monoclinic HfO2 [P21/c], Ca on Hf's site next to Lu on Hf's site by HSE06 -> metastable (2−/3−) level relative to the valence band maximum 1.22 eV, metastable (2−/3−) level's depth below the conduction band minimum 4.47 eV
monoclinic zirconia, defect pair of Ca replacing Zr and Ti replacing Zr (CaZr–TiZr) by HSE06 -> metastable (−/2−) level relative to the valence band maximum 1.05 eV, metastable (−/2−) level's depth below the conduction band minimum 4.16 eV
α-alumina [#167], defect pair of N replacing O and Zr replacing Al (NO–ZrAl) by r²SCAN -> metastable (3+/2+) level relative to the valence band maximum -0.29 eV
monoclinic ordered Hf₀.₅Zr₀.₅O₂ [#7], defect pair of Al replacing Zr and H at an interstitial site (Al_Zr–Hᵢ), ordered alloy structure by HSE06 -> metastable (0/−) level relative to the valence band maximum 5.37 eV, metastable (0/−) level's depth below the conduction band minimum 0.22 eV, metastable (−/2−) level relative to the valence band maximum 3.47 eV, metastable (−/2−) level's depth below the conduction band minimum 2.12 eV